{"compound": "CrGa2AlO6", "space_group": "R3", "system": "Pt atom occupying a Cr lattice site, 1 in every 4 substituted", "method": "DFT-r2SCAN", "total magnetization of the cell [μ_B]": 10, "largest atomic spin magnetic moment [μ_B]": 2.571}
{"compound": "In6AlGaPtO8", "space_group": "F-43m", "method": "SevenNet-l3i5 (machine-learned potential)", "atomic volume [Å³ per atom]": 15.3}
{"compound": "SnReS4", "space_group": "Pmma", "system": "sheet, 2 layers thick", "method": "rev-vdW-DF2", "cleavage energy [J/m^2]": 0.88}
{"compound": "MnZnCr4S8", "space_group": "F-43m", "system": "neutral Zn on the Cr site, 28 atoms per supercell", "method": "PBEsol+DMFT", "maximum long-time d-shell magnetic moment in the paramagnetic phase [μ_B]": 4.595, "largest instantaneous d-shell moment m_inst [μ_B]": 4.645}
{"compound": "Ru4Rh5", "space_group": "I4/mmm", "system": "Fe atom occupying a Rh lattice site (next to 8 Rh and 4 Ru), 1 in every 15 substituted", "method": "DFT-PBEsol", "substitution energy E_sub [eV]": 0.30}
{"compound": "Ca3Mg3In2Ga", "system": "(10-10) film, slab thickness of about 14 Å, indexed in the ordered cell, Ca atoms nearest the surface replaced with Li", "method": "DFT-PBEsol", "work function Φ [eV]": 3.58}
{"compound": "Ta2NbSiC4", "space_group": "P3m1", "system": "P substituting for C (next to 1 Nb and 3 Ta), 1 in 16", "method": "DFT-PBEsol", "DOS within ~0.4 eV of E_F [states/eV per atom]": 0.389}
{"compound": "Y5Pd4In(101)", "space_group": "P4/mmm", "system": "13.7 Å thick film", "method": "DFT-PBEsol", "avg. NN distance r_NN [Å]": 2.897, "geometric slab thickness excluding atomic radii [Å]": 12.80, "smallest interatomic separation [Å]": 2.727}
{"compound": "Tl2InBiBr6", "space_group": "R3", "system": "Cd atom occupying a Tl lattice site (site 2 of 2), 1 in every 8 substituted", "method": "DFT-HSE06", "computed maximum bandgap in the neighbourhood of the Fermi energy [eV]": 1.005, "computed energy gap between occupied and unoccupied states [eV]": 0.847, "total magnetization of the cell [μ_B]": 1, "largest atomic spin magnetic moment [μ_B]": 0.432}
{"compound": "Ca2IrAgC", "space_group": "P4/mmm", "system": "Pb atom occupying an Ag lattice site, 1 in every 6 substituted", "method": "vdW-DF2", "DOS within ~0.4 eV of E_F [states/eV per atom]": 0.369}
{"compound": "MgY2S3(11-20)", "space_group": "P-3m1", "system": "7.6 Å thick film", "method": "DFT-PBEsol", "E_surf [J/m^2]": 1.15}
{"compound": "La2TiZnAs2O2", "space_group": "P-4m2", "method": "SevenNet-l3i5 (machine-learned potential)", "atomic volume [Å³ per atom]": 19.5}
{"compound": "YZnPS", "system": "sheet", "method": "DFT-HSE06", "computed maximum bandgap in the neighbourhood of the Fermi energy [eV]": 1.901, "computed energy gap between occupied and unoccupied states [eV]": 1.901}
{"compound": "cubic strontium titanate", "space_group": "Pm-3m", "system": "Gd atom occupying a Sr lattice site, 1 in every 8 substituted", "method": "DFT-HSE06", "remark": "doubtful: the cell's symmetry or starting geometry may have kept it from a lower structure", "computed maximum bandgap in the neighbourhood of the Fermi energy [eV]": 3.298, "experiment": "undoped SrTiO3 (perovskite, Pm-3m): band gap = 3.25 eV (indirect)"}
{"compound": "LaAl", "space_group": "Cmcm", "method": "DFT-HSE06", "bulk modulus K [GPa]": 55}
{"compound": "Hf2IrAl3", "space_group": "P63/mmc", "system": "Pt substituting for Ir, 1 in 6", "method": "GAM", "DOS within ~0.4 eV of E_F [states/eV per atom]": 0.797}
{"compound": "Sc3Zr3FeBi2", "space_group": "P-62m", "method": "MGGAC", "remark": "doubtful: the cells may differ in a second way, such as a distortion that only some of them made, so their differences needn't come from the stated change", "DOS within ~0.4 eV of E_F [states/eV per atom]": 1.070}
{"compound": "SrAg3Al2", "space_group": "P6/mmm", "system": "Pd atom occupying an Ag lattice site, 1 in every 18 substituted", "method": "vdW-DF2", "DOS within ~0.4 eV of E_F [states/eV per atom]": 0.493}
{"compound": "Rh5Cu(010)", "space_group": "C2/m", "system": "7.5 Å thick film", "method": "r2SCAN+D3(BJ)-ATM", "work function Φ [eV]": 5.08}
{"compound": "In4Hf3O12", "space_group": "P1", "method": "DFT-r2SCAN", "ρ [g/cm³]": 8.496, "avg. NN distance r_NN [Å]": 2.077, "a-axis length [Å]": 6.198, "cell length b [Å]": 6.256, "unit-cell parameter c [Å]": 6.263, "average nearest-neighbor distance around Hf (CN = 6) [Å]": 2.107}
{"compound": "Ta5W2(0001)", "space_group": "R-3m", "system": "19.5 Å thick film", "method": "EAM (force field)", "E_surf [J/m^2]": 2.71}
{"compound": "NiWP2(10-10)", "space_group": "P63/mmc", "system": "5.7 Å thick film", "method": "DFT-r2SCAN", "work function Φ [eV]": 4.99}
{"compound": "TiNbSi2As2", "space_group": "P4mm", "system": "Mo atom occupying a Ti lattice site, 1 in every 4 substituted", "method": "DFT-r2SCAN", "substitution energy E_sub [eV]": 0.88}
{"compound": "ordered Mg0.25Zn0.75Te(11-20)", "space_group": "P3m1", "system": "10.8 Å thick film", "method": "GAM", "ionization potential [eV]": 5.31}
{"compound": "NbMoC2", "space_group": "P-62m", "method": "DFT-HSE06", "formation enthalpy [eV per atom]": -0.18}
{"compound": "IrNi6Cu2Ag3", "space_group": "Immm", "method": "DFT-r2SCAN", "DOS within ~0.4 eV of E_F [states/eV per atom]": 0.939, "degree of spin polarisation around E_F [%]": -53.15, "largest atomic spin magnetic moment [μ_B]": 0.813}
{"compound": "KHS (potassium hydrosulfide)", "space_group": "R3m", "system": "(11-20) surface plane, 12.3 Å thick film", "method": "HISS", "ionization potential [eV]": 5.88}
{"compound": "Ni6GeTe2", "space_group": "I4mm", "system": "Se atom occupying a Te lattice site (8-fold site), 1 in every 8 substituted", "method": "AM05", "remark": "doubtful: it includes the strain energy of another functional's geometry", "substitution energy E_sub [eV]": -0.08}
{"compound": "PdSbF6", "space_group": "Fm-3m", "system": "neutral Sb vacancy, 32-atom cell", "method": "HLE17", "DOS within ~0.4 eV of E_F [states/eV per atom]": 0.787}
{"compound": "Ti6ZnBi", "space_group": "Pm-3", "system": "In atom occupying a Bi lattice site, 1 in every 4 substituted", "method": "DFT-HSE06", "DOS within ~0.4 eV of E_F [states/eV per atom]": 0.976}
{"compound": "Y2Pd6Sb3(10-10)", "space_group": "P-62m", "system": "13.1 Å thick film", "method": "DFT-HSE06", "DOS within ~0.2 eV of E_F [states/eV per atom]": 0.336}
{"compound": "Sc5Si3", "space_group": "P63/mcm", "system": "Zr atom occupying a Sc lattice site (8-fold site), 1 in every 30 substituted", "method": "r2SCAN+SOC", "remark": "doubtful: it includes the strain energy of another functional's geometry", "substitution energy E_sub [eV]": 0.12}